Computed values

4H-CSi, substitutional Hg on the Si site, 4H polytype, charge +1, spin 3/2, on the hexagonal site of Si, about C3v symmetry, nucleus: Si with 4 C at 1.86 to 1.88 Å, 1.86 Å from the atom with the most spin, mean of 3 alike, the higher in isotropic coupling's size of 2 such by r²SCAN on HSE06 geometries (remark: the isotropic part lacks core polarization) → A<sub>iso</sub>(²⁹Si) 5.71 MHz, axial spin-dipolar term b of the ²⁹Si A-tensor (A∥ = a<sub>iso</sub> + 2b) -0.35 MHz
Si, substitutional Zn dopant next to Cr at an interstitial site, charge 0, spin 2, about Cs symmetry, nucleus: Si with 4 Si at 2.33 to 2.41 Å and 1 Cr at 2.55 Å, 2.55 Å from the atom with the most spin by r²SCAN on HSE06 geometries (remark: the isotropic part lacks core polarization) → A<sub>iso</sub>(²⁹Si) 9.87 MHz, axial spin-dipolar term b of the ²⁹Si A-tensor (A∥ = a<sub>iso</sub> + 2b) 0.83 MHz